Within PBEsol, Ti2MoCN2 (P3m1) is found to have a D(E) averaged from about 0.2 eV below to about 0.2 eV above EF of 0.461 states/eV per atom, a GH of 185.2 GPa, a Hill Young's modulus EH of 463.0 GPa, an elastic stiffness c11 of 551.5 GPa, an elastic stiffness c12 of 158.3 GPa and an elastic stiffness c13 of 214.1 GPa. HfNbCN (P3m1) was studied in r2SCAN, where its elastic stiffness c33 equals 605.8 GPa, its elastic stiffness c44 equals 111.9 GPa, its directionally averaged bare plasma frequency equals 3.130 eV, its ωp (basal plane) equals 2.651 eV, its Drude plasma energy ħω_p along the c axis equals 3.916 eV and its ρ0λ averaged over transport directions equals 30.23 10⁻¹⁶ Ω m². zinc-blende InP (F-43m) (+2.4% uniaxial deformation along [110]) was studied in PBEsol, where its bulk modulus equals 64 GPa. Measurements on unstrained InP (cubic, F-43m) find a bulk modulus of 71 GPa. WRu2Pt (Fm-3m) was studied in PBEsol, where its theoretical E_gap equals 0.00 eV.